Q: What does revTPSS give for PtPd2Co3Si3 in Amm2 (remark: doubtful: it includes the strain energy of another functional's geometry)?
A: The formation energy is -0.56 eV/atom.

Q: What does DFT-PBE give for rhombohedral TaZr<sub>3</sub>N<sub>4</sub> in R-3m?
A: The volume is 11.8 Å³/atom.